crystal & space group & method & DOS within ~0.2 eV of E_F [states/eV per atom] & average electron speed at the Fermi level [10⁵ m/s] & arithmetic mean of the Voigt and Reuss shear moduli [GPa] & polycrystalline Young's modulus (Hill) [GPa] & C11 [GPa] & C12 [GPa] \\
\hline
NiAlSn & F-43m & HSE06 & 0.269 & 11.97 & 54.39 & 141.4 & 191.5 & 81.18 \\